Computed values

Within ωB97M-V//ωB97X-D3(BJ), the gas-phase dissociative ionization e⁻ + NbF4(NEtMe) → NbF3(NEtMe) + F⁺ + 2 e⁻ (remark: not checked against measurements) is found to have a reaction threshold energy from thermochemistry at 0 K of 22.64 eV.